formula & space group & system & functional & remark & result \\
\hline
MgHg2Zn5S8 & P3m1 & - & r²SCANh & - & calculated max. energy gap near EF 1.697 eV; calculated E_gap (HOMO-LUMO) 1.697 eV \\
Al2GaInO6 & R-3, no. 148 & neutral indium vacancy defect, 40-atom cell & B1WC & - & calculated max. energy gap near EF 3.659 eV; calculated E_gap (HOMO-LUMO) 0.000 eV; M_tot per cell 3 μB; largest local spin magnetic moment μ_spin 0.317 μB \\
SnSi7C8 & Fmm2, no. 42 & indium on the silicon site (site 1 of 3), 1 in 14 & HLE16 & doubtful: the moment doesn't fit the electron count, so bands are partly filled on this k-mesh & calculated max. energy gap near EF 0.998 eV; calculated E_gap (HOMO-LUMO) 0.000 eV \\
SbSeCl & P63mc & Te substituting for Se, 1 in 18 & HSE06+D3(BJ) & - & calculated max. energy gap near EF 1.347 eV; calculated E_gap (HOMO-LUMO) 1.347 eV \\